| Formula | Symmetry | Case | Functional | Remark | Result | experiment |
|---|---|---|---|---|---|---|
| Cd₂SnGeAs₄ | I4̄2m | - | PET-MAD-S 1.6 (machine-learned potential) | - | K0 57 GPa | - |
| Al3PAsSb | C222 | -1% uniaxial strain along [010] | B3PW91 | - | theoretical bandgap 2.00 eV | - |
| ZrWAg | P4/nmm | - | MS2 | doubtful: it relaxed to a cell whose proportions differ from the given one's by over 8% | density of electronic states g(E) within roughly 0.2 eV on either side of the Fermi level 0.661 states/eV per atom | - |
| MgCd₂Sb₂ | P3̄m1 | on the lattice of MgCd2As2 | GGA-PBEsol | - | density of electronic states g(E) within roughly 0.2 eV on either side of the Fermi level 0.217 states/eV per atom | - |
| SrBiBO4 | C2/m | - | GGA-PBEsol | doubtful: two programs disagree under PBEsol | theoretical minimum vertical band gap 3.007 eV | - |
| Ba₄Sr₂Se₃Te₃ | P1̄ | - | optB88-vdW | doubtful: it includes the strain energy of another functional's geometry | ΔEf -2.00 eV/atom | - |
| InGa₄As₅ | Imm2 | - | r²SCAN | - | ΔEf -0.44 eV/atom | - |
| MgZn₄Se₅ | I4̄m2 | -1.5% biaxial strain in the (001) plane | LDA | - | theoretical minimum vertical band gap 1.599 eV | - |
| HfTa₂ | P6/mmm | - | GGA-PBEsol | without LO-TO splitting | highest phonon wavenumber at q = 0 (without LO–TO splitting) 141 cm⁻¹ | - |
| zinc-blende BeS | - | -1% biaxial strain in the (110) plane | PET-OMat-S (machine-learned potential) | - | mean κ_lat (T = 300 K) 186.7 W/m·K; directionally averaged lattice thermal conductivity at 300 K without isotope scattering 203.4 W/m·K | - |
| Ta₂CrIr | P4/mmm | - | r²SCAN | - | atomic volume 15.3 Å³/atom | - |
| MgMnSn | P4/nmm | - | PBEsol+SOC | - | net spin moment 1.13 μB per atom | - |
| MgZn5S5Se | Cm | - | PET-OMAD-S (machine-learned potential) | - | Voigt–Reuss–Hill shear modulus 28.59 GPa; polycrystalline Young's modulus (Hill) 75.43 GPa; ν_VRH 0.319; longitudinal sound speed in the polycrystalline material 5.163 km s⁻¹; polycrystalline shear wave velocity 2.662 km s⁻¹; Debye temperature derived from elastic moduli 325.6 K | - |
| Rb2MgO2 | Ibam | - | GGA-PBEsol | - | atomic volume 18.7 Å³/atom | - |
| Cs₂SrF₄ | I4/mmm | at 1 GPa | HSE | - | theoretical bandgap 7.71 eV | - |
| RbLaIn₂Cl₆ | R3 | - | HSE | - | elastic stiffness constant C13 7.10 GPa; elastic stiffness constant C33 10.20 GPa; elastic stiffness constant C44 4.27 GPa; ν_VRH 0.371; longitudinal sound speed in the polycrystalline material 2.192 km s⁻¹; polycrystalline shear wave velocity 0.993 km s⁻¹ | - |
| Ga₃AlAs₃Sb | R3m | +1.2% shear strain between [0001] and [1-100] | revTPSS | doubtful: the gap is so narrow that the bands may be crossed or inverted | theoretical minimum vertical band gap 0.073 eV | - |
| LaAuCdSb₂ | P3m1 | - | HSE | - | Debye temperature derived from elastic moduli 196.7 K | - |
| zinc-blende CdSe | F-43m | -3% biaxial strain in the (111) plane | PBEsol on HSE06 bands with spin–orbit coupling | - | directionally averaged electron mobility at 300 K 814.6 cm2/V·s; average electron mobility in the strained plane at 300 K 792.9 cm2/V·s; cross-plane electron mobility (normal to the strained plane, 300 K) 858.1 cm2/V·s; Tr(μh)/3 at T = 300 K 85.19 cm2/V·s; average hole drift mobility in the plane of strain at 300 K 108.9 cm2/V·s; component of the hole mobility tensor normal to the strained plane at 300 K 37.86 cm2/V·s | unstrained CdSe (zincblende, F-43m): hole mobility 10 cm²/(V s) (intrinsic); unstrained CdSe (β, F-43m): electron mobility 500 cm²/(V s) (single crystal, 300 K, largest measured, nearly pure) |
| La2CoNi5Cu4 | Cmmm | - | PET-OMat-S (machine-learned potential) | - | polycrystalline shear wave velocity 2.426 km s⁻¹; Debye temperature derived from elastic moduli 329.7 K | - |
| Ba₂FeAgO₆ | Fm3̄m | - | MS-PBEl | not the ground state | atomic volume 13.4 Å³/atom | - |
| SO₂ | P4₂/mbc | - | r2SCAN+D3(BJ) | - | calculated density 2.545 g/cm^3; average distance from each atom to its closest neighbor 1.520 Å; lattice constant a 8.351 Å; unit-cell parameter c 4.796 Å; average distance from the S site to its 3 nearest neighbors 1.595 Å | SO2 (phase not stated): density 1.928 g/cm³ (82 K) |
| SeOF₂ | Pca2₁ | at 2 GPa | r2SCAN+D3(BJ) | - | distance from fluorine to the furthest atom in its first coordination sphere 1.753 Å; relative change in volume ΔV/V0 -9.450 % | - |
| YTlSSe | P6̄m2 | - | GGA-PBEsol | - | theoretical bandgap 1.14 eV | - |
| AgH | P63/mmc | - | r²SCAN | - | atomic volume 10.4 Å³/atom | - |
| SrAuZn | Imma | - | HSE | - | theoretical bandgap 0.00 eV | - |
| ReMoS₃Te | P3m1 | at 1.5 GPa | rVV10 | - | atomic volume 19.4 Å³/atom | - |
| L12 Ni₃Sn | Pm3̄m | +3% biaxial strain in the (001) plane | PET-MAD-S 1.6 (machine-learned potential) | without LO-TO splitting | highest phonon wavenumber at q = 0 (without LO–TO splitting) 245 cm⁻¹ | - |
| BaCuBiSe₃ | P2₁/m | - | r²SCAN | without LO-TO splitting | highest phonon wavenumber at q = 0 (without LO–TO splitting) 181 cm⁻¹ | - |
| CdGaPSe | R3m | - | GGA-PBEsol | - | atomic volume 23.6 Å³/atom | - |
| Cd₄SnSe₃Te₂ | R3m | - | PET-OMAD-S (machine-learned potential) | - | K0 57 GPa | - |
| ZnCdInPN4 | Pc | - | r²SCAN | doubtful | mean high-frequency relative permittivity 5.712; n∞ (orientational average) 2.390 | - |